amorphous InGaZnO4 with a low mass density of 5.53 g cm⁻³, O atom (bonded to 1 In and 2 Ga; 2.45 Å from the defect) at an O vacancy (charge 0; the missing O was bonded to 2 Ga and 3 Zn; nearest metals Zn at 1.7 Å, Ga at 1.7 Å, Ga at 2.3 Å, Zn at 2.4 Å and Zn at 2.5 Å); r2SCAN (remark: such values missed their lab check; a learned potential made the glass); quadrupole coupling C_Q of ¹⁷O 5.14 MHz; field-gradient asymmetry η 0.32